{"compound": "Zn(N(CH3)2)(C2H5) adsorbed on W(110)", "method": "rev-vdW-DF2", "remark": "this method missed its lab check; some starts fell apart, so it may be short-lived", "adsorption energy (negative if bound) [eV]": -2.78, "formation energy (against Zn(s), CH4(g), NH3(g) and H2(g)) [eV]": 1.70}
{"compound": "CH3CCH adsorbed on the Si-terminated (112) surface of tetragonal MoSi2", "method": "optB88-vdW//rev-vdW-DF2", "remark": "the same calculation in rev-vdW-DF2 missed its lab check", "adsorption energy (negative if bound) [eV]": -2.12, "formation energy (against CH4(g) and H2(g)) [eV]": 2.65}
{"compound": "Ti(NMe2)4 adsorbed on β-Si3N4(0001) with 6.0 F and 6.0 NH per nm²", "system": "coverage 0.67 per nm², intact", "method": "RPBE-D3//r2SCAN+rVV10", "remark": "not checked against measurements", "adsorption energy (negative if bound) [eV]": -0.62}
{"compound": "atomic F adsorbed on bare diamond(100), with symmetric dimers (2×1)", "system": "0.99 adsorbates per nm²", "method": "rev-vdW-DF2//r2SCAN+rVV10", "remark": "the same calculation in r2SCAN+rVV10 missed its lab check", "adsorption energy (negative if bound) [eV]": -4.48, "adsorption energy (against half a free F2 molecule) [eV]": -3.30}
{"compound": "TaCl5 on am-SiO2 with a surface Si-CH3 concentration of 4.1×10¹⁴ cm⁻²", "system": "intact molecule, surface coverage 0.69 nm^-2", "method": "rev-vdW-DF2//r2SCAN+rVV10", "remark": "not checked against measurements; one small patch, and a learned potential made the glass", "adsorption energy (negative if bound) [eV]": -0.43}
{"compound": "EtNH2 adsorbed on bare CoSi2(111), ending in a Si-Co-Si trilayer", "system": "intact molecule, surface coverage 0.91 nm^-2", "method": "vdW-DF2", "remark": "not checked against measurements", "adsorption energy (negative if bound) [eV]": -0.84}
{"compound": "(CH3)2NNH2(ads) on Ni(111)", "method": "rev-vdW-DF2", "remark": "this method missed its lab check", "adsorption energy (negative if bound) [eV]": -1.42, "formation energy (against CH4(g), NH3(g) and H2(g)) [eV]": 1.98}
{"compound": "BH3(ads) on bare monoclinic-phase HfO2(-111)", "system": "intact molecule, surface coverage 0.76 nm^-2", "method": "ωB97M-V//r2SCAN+rVV10", "remark": "not checked against measurements; counts from the monomer, though the vapour can be largely dimers", "adsorption energy (negative if bound) [eV]": -2.24}
{"compound": "O3 adsorbed on Rh(111) precovered with 6.0 O per nm²", "system": "1.01 nm² cell", "method": "rev-vdW-DF2", "remark": "this method missed its lab check on clean surfaces; an adsorbed state may be short-lived; it may split as it lands", "adsorption energy (negative if bound) [eV]": -2.25}
{"compound": "2-dimethylaminoethanol adsorbed on hydroxylated α-Al2O3(0001), with 15.3 bridging OH per nm²", "system": "intact molecule, surface coverage 0.73 nm^-2", "method": "r2SCAN+rVV10", "remark": "not checked against measurements", "adsorption energy (negative if bound) [eV]": -1.04}
{"compound": "SiMe3(NEt2) adsorbed on amorphous Si2N2O with 1.7 NH2, 3.4 OH and 3.4 NH per nm²", "system": "coverage 0.85 per nm², intact", "method": "ωB97M-V//r2SCAN+rVV10", "remark": "not checked against measurements; one small patch, and a learned potential made the glass; the surface is metastable, as it has a lower form", "adsorption energy (negative if bound) [eV]": -0.85}
{"compound": "dicobalt hexacarbonyl tert-butylacetylene adsorbed on hydroxylated monoclinic ZrO2(-111), with 4.5 bridging OH per nm²", "system": "intact molecule, surface coverage 0.75 nm^-2", "method": "rev-vdW-DF2//r2SCAN+rVV10", "remark": "not checked against measurements; at best metastable, as a reacted form is lower in r2SCAN+rVV10", "adsorption energy (negative if bound) [eV]": -0.91}
{"compound": "EtOH adsorbed on bare anatase TiO2(101)", "system": "coverage 0.86 per nm², intact", "method": "rev-vdW-DF2//r2SCAN+rVV10", "adsorption energy (negative if bound) [eV]": -1.06}
{"compound": "NO on hydroxyl-covered rutile SnO2 (110) with μ1-OH and bridging OH densities of 4.7 and 4.7 nm⁻², respectively", "system": "intact molecule, surface coverage 0.78 nm^-2", "method": "r2SCAN+rVV10", "remark": "not checked against measurements; the gap nearly closes, so it's sensitive to the cell and method; depends on the slab's thickness", "adsorption energy (negative if bound) [eV]": -0.22}
{"compound": "Co(iPr-dad)2 adsorbed on Co/Si-terminated CoSi(100) precovered with 20.5 Co per nm²", "system": "1.56 nm² cell, iPr-dad: 1,4-diisopropyl-1,4-diazabutadiene", "method": "rev-vdW-DF2", "remark": "this method missed its lab check on clean surfaces", "adsorption energy (negative if bound) [eV]": -4.57}
{"compound": "RuCpEt(CO)2 adsorbed on Si(100)-(2×1), with one Cl on each dimer atom", "system": "intact molecule, surface coverage 0.85 nm^-2", "method": "ωB97M-V//r2SCAN+rVV10", "remark": "not checked against measurements", "adsorption energy (negative if bound) [eV]": -0.55}
{"compound": "EtCOOH adsorbed on bare monoclinic WO3(001)", "system": "intact molecule, surface coverage 0.92 nm^-2", "method": "HSE06-D3//r2SCAN+rVV10", "adsorption energy (negative if bound) [eV]": -1.30}
{"compound": "SiI2(CH3)2(ads) on Mo(110)", "method": "rev-vdW-DF2", "remark": "this method missed its lab check; some starts fell apart, so it may be short-lived", "adsorption energy (negative if bound) [eV]": -1.50, "formation energy (against CH4(g), SiH4(g), HI(g) and H2(g)) [eV]": -2.64}
{"compound": "atomic Cl adsorbed on Ir(111) precovered with 7.8 Cl per nm²", "system": "1.03 nm² cell", "method": "RPBE//rev-vdW-DF2", "remark": "the same calculation in rev-vdW-DF2 missed its lab check on clean surfaces; the search may have missed a lower arrangement of the layer", "adsorption energy (negative if bound) [eV]": -1.54, "change in adsorption energy from the clean surface (positive if weaker) [eV]": 1.03}
{"compound": "HCHO adsorbed on Si0.5Ge0.5(100)-(2×1), with one H on each dimer atom", "system": "coverage 0.82 per nm², intact", "method": "rev-vdW-DF2//r2SCAN+rVV10", "remark": "not checked against measurements; one random arrangement of the alloy; at best metastable, as a reacted form is lower in r2SCAN+rVV10", "adsorption energy (negative if bound) [eV]": -0.23}
{"compound": "atomic Cl adsorbed on bare α-MoO3(010)", "system": "coverage 0.77 per nm²", "method": "ωB97M-V//r2SCAN+rVV10", "remark": "not checked against measurements", "adsorption energy (negative if bound) [eV]": -0.08, "adsorption energy (against half a free Cl2 molecule) [eV]": 1.17}
{"compound": "SiCl3OCH(CH3)2 adsorbed on the silicon-terminated (021) face of the C49 polymorph of TiSi2 (a axis shortest, b axis longest)", "method": "optB88-vdW//rev-vdW-DF2", "remark": "the same calculation in rev-vdW-DF2 missed its lab check", "adsorption energy (negative if bound) [eV]": -0.70, "formation energy (against CH4(g), H2O(g), SiH4(g), HCl(g) and H2(g)) [eV]": -2.13}
{"compound": "AlCl adsorbed on Al-terminated θ-CuAl2(001) precovered with 15.7 Al per nm²", "system": "1.46 nm² surface supercell", "method": "optB88-vdW//rev-vdW-DF2", "remark": "the same calculation in rev-vdW-DF2 missed its lab check on clean surfaces; the surface itself rearranges; an adsorbed state may be short-lived", "adsorption energy (negative if bound) [eV]": -1.89, "change in adsorption energy from the clean surface (positive if weaker) [eV]": -0.26}
{"compound": "H2O on H-precovered Ru(0001) at one monolayer, H in fcc hollows", "system": "intact molecule, surface coverage 0.99 nm^-2", "method": "RPA@PBEsol//r2SCAN+rVV10", "remark": "not checked against measurements", "adsorption energy (negative if bound) [eV]": -0.05}
{"compound": "clean beta-phase Ga2O3(010) substrate after CH4 adsorption", "system": "intact molecule, surface coverage 0.73 nm^-2", "method": "ωB97M-V//r2SCAN+rVV10", "remark": "the surface is metastable, as it has a lower form", "adsorption energy (negative if bound) [eV]": -0.36}
{"compound": "B2H6/RuAl(110) adsorption system with a bare substrate", "system": "intact molecule, surface coverage 1.00 nm^-2", "method": "rev-vdW-DF2", "remark": "the same calculation in r2SCAN+rVV10 missed its lab check; at best metastable, as a reacted form is lower in r2SCAN+rVV10", "adsorption energy (negative if bound) [eV]": -0.58}
{"compound": "OH adsorbed on GaN(0001), with OH on three in four of the top Ga atoms and H2O on the rest", "system": "intact molecule, surface coverage 0.95 nm^-2", "method": "rev-vdW-DF2//r2SCAN+rVV10", "remark": "not checked against measurements; a self-trapped state could be lower; the gap nearly closes, so it's sensitive to the cell and method; the slab has an unscreened polarization field; the surface is metastable, as it has a lower form; at best metastable, as a reacted form is lower in r2SCAN+rVV10; a bond of the surface opens", "adsorption energy (negative if bound) [eV]": -0.94}
{"compound": "dimethylamine, (CH3)2NH, on the bare Ti (0001) face", "system": "intact molecule, surface coverage 0.84 nm^-2", "method": "rev-vdW-DF2", "remark": "the same calculation in r2SCAN+rVV10 missed its lab check; the program warned about an electronic state", "adsorption energy (negative if bound) [eV]": -1.38}
{"compound": "MoOCl4/β-Mo2N(001) (mixed Mo/N termination)", "method": "rev-vdW-DF2", "remark": "this method missed its lab check; some starts fell apart, so it may be short-lived", "adsorption energy (negative if bound) [eV]": -6.29, "formation energy (against Mo(s), HCl(g), H2O(g) and H2(g)) [eV]": -7.09}
{"compound": "CH2CNH surface species on a TaSi2(10-12) slab with silicon termination", "method": "rev-vdW-DF2", "remark": "this method missed its lab check", "adsorption energy (negative if bound) [eV]": -2.49, "formation energy (against CH4(g), NH3(g) and H2(g)) [eV]": 1.81}
{"compound": "Al(CH3)3* on Al/Sc-terminated Al3Sc(111) precovered with 16.4 Al*/nm²", "system": "1.16 nm² surface supercell", "method": "r2SCAN+rVV10//rev-vdW-DF2", "remark": "the same calculation in rev-vdW-DF2 missed its lab check on clean surfaces; the surface itself rearranges; an adsorbed state may be short-lived", "adsorption energy (negative if bound) [eV]": -1.17, "change in adsorption energy from the clean surface (positive if weaker) [eV]": -0.02}
{"compound": "AlEt3 adsorbed on a free monolayer of MoS2", "system": "intact molecule, surface coverage 0.72 nm^-2", "method": "rev-vdW-DF2//r2SCAN+rVV10", "remark": "not checked against measurements; counts from the monomer, though the vapour can be largely dimers", "adsorption energy (negative if bound) [eV]": -0.74}